Q: What does r2SCAN meta-GGA give for Nb at the Mo(110)/Si-terminated 3C-SiC(111) coincidence interface (one solute atom per 0.84 nm², matched at 6:5 surface cells, rotated by 19.5°, SiC strained by 2.3% and 0.2%) (remark: not checked against measurements; an idealized interface, with no sites tried inside the SiC)?
A: The solute segregation energy to the lowest-energy site from a substitutional site in bulk Mo (negative if bound) is -0.30 eV.

Task: estimate the r²SCAN + transition-state theory result for missing oxygen atom in an amorphous InGaZnO4 network quenched at 270 K/ps (168-atom sample no. 3) (remark: a learned potential made the glass; not checked against measurements; corrected for the glass's own relaxation).
Answer: activation energy for defect diffusion (charge +2, 100–400 °C) 1.37 eV and log10 of the diffusion prefactor in cm²/s (charge +2, 100 to 400 °C) -1.9

Q: What does harmonic transition-state theory on r²SCAN+rVV10//rev-vdW-DF2 give for the reaction ScI3* + H* → ScI2* + HI* on the Al/Sc-terminated Al3Sc(111) surface (remark: the same calculation in rev-vdW-DF2 missed its lab check on barriers; no saddle, and the path may rise further)?
A: The log10 of the forward rate coefficient in s⁻¹ per surface site at 200 °C, for unit coverages of the reactants is -14.0, the log10 of the forward rate coefficient in s⁻¹ per surface site at 300 °C, for unit coverages of the reactants is -9.0 and the log10 of the forward rate coefficient in s⁻¹ per surface site at 400 °C, for unit coverages of the reactants is -5.5.

Q: What does r²SCAN+rVV10 give for an isolated Cu adatom at an Co-alloyed A-type step edge on Cu(111) (Co in alternate edge sites) (remark: this method missed its lab check on metal adatoms; the added element's arrangement is assumed)?
A: The step-foot adsorption energy, E_ads = E(slab+atom) − E(slab) − E(atom) is -3.888 eV.

Task: estimate the TASK on r²SCAN geometries result for the P42/mnm phase of SnO2 in which molybdenum substitutes for 3.12% of the tin atoms (8.6×10²⁰ dopants per cm³) (periodic array of neutral dopants, at the undoped r2SCAN lattice, no spin-orbit coupling) (remark: not checked against measurements; other states lie between the host-like edges).
Answer: calculated E_LUMO − E_HOMO of the doped cell over the sampled k-points 0.213 eV

Task: estimate the r2SCAN meta-GGA result for an O atom (bonded to 3 In and 1 Zn; 3.79 Å from the defect) at interstitial H (charge +1; as a hydroxyl; nearest metals In at 2.6 Å, In at 2.8 Å, In at 2.8 Å, In at 3.0 Å and Ga at 3.1 Å) in amorphous In-Ga-Zn oxide (In:Ga:Zn = 2:1:1) (remark: not checked against measurements; a learned potential made the glass; without the cell's charged background, about 0.2 eV higher per unit of positive charge; with the core hole its sign may differ).
Answer: initial-state O 1s core-level shift (CLS) from the mean O binding energy in the defect-free film 0.67 eV and initial-state chemical shift of the O 1s XPS binding energy from the same atom's defect-free value 0.15 eV

Q: What does r²SCAN ΔSCF on HSE06 geometries give for an N atom (bonded to 1 H at 1.00 Å, 1 Al at 1.91 Å and 2 Ga at 1.97 Å; bonded to the added H; 3.9 Å into the Al0.25Ga0.75N from the interface at the N face (000-1) of GaN) at interstitial H (charge +1; 4.9 Å into the Al0.25Ga0.75N from the interface at the N face (000-1) of GaN) in a stack of Al0.25Ga0.75N/GaN(0001) with the Al0.25Ga0.75N coherently strained to the substrate (remark: atoms' shifts narrowly missed their lab check; one small model of the interface; the alloy is an ordered stand-in; includes this model's interface dipole)?
A: The N 1s XPS peak shift towards higher binding energy from the mean peak position inside defect-free GaN is 1.25 eV.

Task: estimate the rev-vdW-DF2 result for the reaction CCHC* → CCC* + H* on Al-terminated Al3Ta(110) (remark: this method missed its lab check).
Answer: activation barrier relative to the adsorbed reactant 1.34 eV

Q: What does r2SCAN meta-GGA give for a C dopant on a Si site next to a F dopant on an O site in alpha-quartz silica (charge 0, C1 symmetry, local vibrational mode: the 3rd highest of 4, in a phonon gap) (remark: its lab check passed, but had no case like this; may lie within the host's longitudinal optical band)?
A: The harmonic isotope shift ν(¹³C) − ν(¹²C) for substitution of the defect C atom is -4.2 cm^-1.

Task: estimate the ωB97M-V/SMD//B3LYP-D4 result for the aqueous reaction CH3C(O)OOH + GeHF3 → CH3COOH + GeF3(OH) (undissociated molecules at 1 mol/L in pure water, no explicit solvent) (remark: checked against only a few measurements).
Answer: free-energy change ΔG from reactants to products at 25 °C -352.1 kJ/mol and electronic reaction energy -359.7 kJ/mol

Q: What does rev-vdW-DF2 give for cyclo[C(CH3)(SiCl2)CHCHCHCH] adsorbed on Si-terminated ZrSi2(021) (axes c < a < b)?
A: The max. Si-Cl bond length (adsorbate) is 2.15 Å.

Task: estimate the PBEsol ΔSCF on r²SCAN+rVV10 geometries result for an N atom (bonded to 2 H and C, and to Si of the surface) of intact adsorbed aniline on pristine p(2×2)-reconstructed Si(100) with buckled dimers (coverage 0.85 per nm²) (remark: not checked against measurements).
Answer: ΔE_B(N 1s) relative to N bound to 2 H and C in aniline vapor 1.15 eV

Task: estimate the rev-vdW-DF2 with HSE06 band edges result for Sb on W's site in 2H-WS2 (P63/mmc) (with the pure elements as reservoirs) (remark: not checked against measurements).
Answer: energy of defect formation with the Fermi level at the gap centre 5.22 eV and ground-state defect charge for E_F − E_V = E_g/2 -1 e

Q: What does harmonic transition-state theory on RPBE//rev-vdW-DF2 give for the surface reaction O2(ad) → 2 O(ad) on Ir(111) with coadsorbed CH2CHCH2 (2.9 nm⁻²) (1.03 nm² cell)?
A: The log10(k_1/s⁻¹), forward step, T = 200 °C is 12.0, the log10(k_1/s⁻¹), forward step, T = 300 °C is 12.2, the log10(k_1/s⁻¹), forward step, T = 400 °C is 12.3 and the lg(k_rev/s⁻¹) at 300 °C, site-normalised, unit coverages is -6.3.

Task: estimate the LAK on r²SCAN geometries result for an O atom (bonded to 1 Ga and 3 Zn; to 1 Ga and 2 Zn without the defect; 3.96 Å from the defect) at an O vacancy (charge +2; the missing O was bonded to 1 In and 3 Zn; nearest metals Zn at 2.2 Å, In at 2.3 Å, Zn at 2.5 Å, Zn at 2.5 Å and Zn at 3.4 Å) in a-InGaZnO (In:Ga:Zn = 3:1:2) (remark: such values missed their lab check; a learned potential made the glass).
Answer: electric quadrupole coupling constant C_Q of the O-17 nucleus 4.92 MHz

Task: estimate the r²SCAN-D4//ωB97X-D3(BJ) result for gaseous SeH(NCO) (name: hydrido(isocyanato)selenium) (remark: not checked against measurements).
Answer: vertical ionization potential 9.10 eV, first adiabatic ionization energy 8.99 eV, electron affinity (adiabatic) 1.68 eV and vertical detachment energy (VDE) of the anion 3.20 eV